Calculated properties

Task: estimate the DFT-PBEsol result for kesterite Li2CuPS4.
Answer: hole eff. mass (directional harmonic avg.) 1.145 mₑ, VRH shear modulus G 19.43 GPa, Hill Young's modulus EH 51.41 GPa, single-crystal elastic constant C11 68.71 GPa and single-crystal elastic constant C12 33.17 GPa

Q: What does DFT (LDA) give for SnPbTi2O6 (I4mm)?
A: The hole eff. mass (directional harmonic avg.) is 0.629 mₑ.

Q: What does HISS give for Fr2BaCl4 (I4/mmm) (remark: doubtful)?
A: The hole eff. mass (directional harmonic avg.) is 2.761 mₑ.

Task: estimate the DFT-PBEsol result for LiZnSBr (P3m1).
Answer: hole eff. mass (directional harmonic avg.) 0.434 mₑ, VRH shear modulus G 16.52 GPa, Hill Young's modulus EH 44.11 GPa, single-crystal elastic constant C11 81.92 GPa and single-crystal elastic constant C12 38.13 GPa

Q: What does TM give for Hf2Sn2Se5S3 (Cm)?
A: The hole eff. mass (directional harmonic avg.) is 0.348 mₑ.

Q: What does DFT-r2SCAN give for Li4Sn2Se3STe2 (P1)?
A: The hole eff. mass (directional harmonic avg.) is 0.699 mₑ, the VRH shear modulus G is 12.20 GPa, the Hill Young's modulus EH is 31.69 GPa, the ν_VRH is 0.298 and the speed of sound (longitudinal, polycrystalline) is 3.261 km s⁻¹.

Q: What does DFT-HSE06 give for Be2Si2BiSb3 (C2)?
A: The hole eff. mass (directional harmonic avg.) is 0.163 mₑ and the BeSiSb2–BeSiBi2 mixing energy (I-42d endmembers as reference) is 1.277 meV per atom.

Task: estimate the DFT-r2SCAN result for Li2MgZnSb2 (P-4m2).
Answer: hole eff. mass (directional harmonic avg.) 0.202 mₑ

Task: estimate the r2SCAN+D4 result for RbCd2BO3Cl2 (R32).
Answer: hole eff. mass (directional harmonic avg.) 2.179 mₑ and largest normal-mode wavenumber at the simulation cell's Brillouin-zone center 1249 1/cm

Task: estimate the PBEsol+D3 result for Sr3STe2 (I4/mmm).
Answer: hole eff. mass (directional harmonic avg.) 0.348 mₑ

Q: What does LDA+SOC give for ordered GaTe0.5S0.5 (R3m)?
A: The hole eff. mass (directional harmonic avg.) is 0.266 mₑ.

Task: estimate the v2-sregTM result for Be2LiGaSe4 (I-42m).
Answer: hole eff. mass (directional harmonic avg.) 0.453 mₑ